Q: What does HSE06 on r2SCAN geometries give for a Zn atom (bonded to 4 O; 3.71 Å from the defect) at an O vacancy holding one H (charge +1; as H on metal; the missing O was bonded to 2 Ga and 1 Zn; nearest metals Zn at 2.0 Å, Ga at 2.5 Å, Ga at 3.3 Å, In at 3.6 Å and In at 3.7 Å) in amorphous InGaZnO4 of low density (4.75 g/cm³) (remark: such values missed their lab check; a learned potential made the glass; includes a lasting rearrangement of the glass; the sign means little, as η is near 1)?
A: The electric quadrupole interaction constant C_Q(⁶⁷Zn) is -29.4 MHz.